Formula	Space group	Functional	Result
Ca2YNpO6	R3	HSE	theoretical smallest valence-to-conduction band separation at the same k-point 3.17 eV
silver copper iron oxide Ag2CuFeO4	P2/m	HSE	theoretical smallest valence-to-conduction band separation at the same k-point 1.39 eV
AuSe4S2Br2	P-1	r²SCAN+rVV10	theoretical smallest valence-to-conduction band separation at the same k-point 0.48 eV; theoretical Eg (with SOC) 0.35 eV
K4V(CN)6	P21/c	r²SCAN	theoretical smallest valence-to-conduction band separation at the same k-point 1.75 eV
Y2ZnCrO6	P-1	HSE	theoretical smallest valence-to-conduction band separation at the same k-point 2.31 eV
GdHgSbO	P4/nmm	HSE	theoretical smallest valence-to-conduction band separation at the same k-point 0.51 eV
cesium tin antimonide Cs2SnSb2	Ibam	HSE	theoretical smallest valence-to-conduction band separation at the same k-point 1.41 eV; theoretical Eg (with SOC) 1.23 eV; theoretical spin-orbit-corrected direct band-gap energy 1.37 eV
neptunium tantalum oxide NpTa3O10	Fddd	HSE	theoretical smallest valence-to-conduction band separation at the same k-point 4.05 eV
PN4H8I	P4/nbm	r²SCAN+rVV10	theoretical smallest valence-to-conduction band separation at the same k-point 4.51 eV; theoretical Eg (with SOC) 4.38 eV
potassium lithium cerium selenide KLiCe2Se4	Cmcm	HSE	theoretical smallest valence-to-conduction band separation at the same k-point 2.53 eV
K3Sc2SbTe6	C2/m	HSE	theoretical smallest valence-to-conduction band separation at the same k-point 2.29 eV; theoretical Eg (with SOC) 2.03 eV; theoretical spin-orbit-corrected direct band-gap energy 2.13 eV
mercury cadmium fluoride HgCd2F6	P42/mnm	HSE	theoretical smallest valence-to-conduction band separation at the same k-point 3.77 eV; theoretical Eg (with SOC) 3.67 eV; theoretical spin-orbit-corrected direct band-gap energy 3.67 eV
EuBN2	R-3c	HSE	theoretical smallest valence-to-conduction band separation at the same k-point 1.60 eV
Li5CrO4	P2/m	HSE	theoretical smallest valence-to-conduction band separation at the same k-point 4.88 eV
Ca2TeO5	C2/c	HSE	theoretical smallest valence-to-conduction band separation at the same k-point 4.53 eV; theoretical Eg (with SOC) 4.24 eV; theoretical spin-orbit-corrected direct band-gap energy 4.54 eV
CuFe3(PO4)4	Pm	HSE	theoretical smallest valence-to-conduction band separation at the same k-point 1.40 eV